Simulation summary

DFT (r2SCAN) gives interstitial-type H defect near the interface of a monoclinic HfO2(001) layer on non-crystalline SiO2 (3.4 Å from interface 2 in a-SiO2, bonded to 1 O for q = +1 and to 1 Si for q = -1) (remark: one site in one model; shallow levels aren't counted; its depth differs with its charge) a thermodynamically stable charge state at EF = E_VBM of monoclinic HfO2 of 1 e and a charge state of lowest formation energy, Fermi level at the CBM of monoclinic HfO2 of -1 e.